First-principles data

the (1 0 1) Nb3Ir5 surface (I4/mmm) was studied in RPBE (remark: on the NbIr side of (101), C next to Ir and Nb, O to Nb), where its RPBE energy barrier for CO dissociation from the molecularly adsorbed state equals 0.90 eV, its CO dissociation TS energy (RPBE) equals -0.84 eV and its RPBE dissociative adsorption energy of CO (adjacent fragments) equals -1.84 eV.